{"compound": "rhombohedral In3Te2", "space_group": "R-3m", "method": "r2SCAN meta-GGA", "spin polarization of the current (negative for minority spin) [%]": 0.00, "minimum plasma energy ħω_p over all directions [eV]": 0.70, "largest plasma energy ħω_p along any direction [eV]": 2.56, "resistivity scaling figure of merit ρ_0 × λ [10⁻¹⁶ Ω m²]": 55.7, "minimum ρλ over the transport axes [10⁻¹⁶ Ω m²]": 38.8, "resistivity–mean free path product along the least favorable axis [10⁻¹⁶ Ω m²]": 435.5}
{"compound": "rhombohedral MgB9N", "space_group": "R-3m", "method": "MPB, on r²SCAN with the gap of HSE06", "min. pitch of two adjacent waveguides operating at 1310 nm [nm]": 1254}
{"compound": "cubic BiAl8P7", "space_group": "F-43m", "method": "Boltzmann equation in r²SCAN", "r2SCAN Boltzmann-transport lattice thermal conductivity anisotropy (highest/lowest direction) at 300 K": 1.00, "300 K lattice thermal conductivity (LTC) in the lowest-κ direction from r2SCAN Boltzmann transport calculations [W/(m·K)]": 33.14, "average phonon linewidth-to-frequency ratio at 300 K from the Boltzmann transport equation with r2SCAN [%]": 0.34, "r2SCAN direction-averaged lattice thermal conductivity κ_L at 300 K [W/(m·K)]": 33.1}
{"compound": "Lu2ZrO5", "space_group": "Cmcm", "system": "temperature: 300, mass of: Lu, mass: 57.8", "method": "Boltzmann equation in r²SCAN, with Lu's mass set to 57.8", "relative coherence contribution to the lattice thermal conductivity at 300 K (BTE, r2SCAN, one element's mass changed) [%]": 3.51, "r2SCAN BTE 4ph share of heat-carrying phonon scattering at T = 300 K with mass substitution on one element [%]": 6.7, "κ-weighted median phonon MFP at 300 K with mass substitution on one element (Boltzmann transport, r2SCAN meta-GGA) [nm]": 65.7, "κ_ph,a (300 K, r2SCAN BTE, modified mass for one atomic species) [W/(m·K)]": 13.68, "b-direction κ_ph at 300 K from the Peierls–Boltzmann equation at the r²SCAN level, with one element assigned a different atomic mass [W/(m·K)]": 10.07, "c-axis lattice thermal conductivity at 300 K from the Boltzmann transport equation in r2SCAN with the atomic mass of one element altered [W/(m·K)]": 15.30}